- AlN(10-10), with one OH on each top Al and one H on each top N, surface O atom (bonded to Al, and to In of the adsorbate; accepting an H bond from N, accepting an H bond from O; level with the adsorbate-free surface's top heavy atom) beside the adsorbed product of the step O-H* + InMe3 → O-InMe2* + CH4, coverage 1.08 per nm²: r2SCAN+rVV10 (remark: the surface is metastable, as it has a lower form; the product may have lower forms) interatomic distance between bonded O and Al atoms 1.70 Å, length of the O-In bond to the adsorbed species 2.07 Å, H···acceptor distance of the hydrogen bond accepted from N 2.14 Å, H···acceptor distance of the hydrogen bond accepted from O 2.25 Å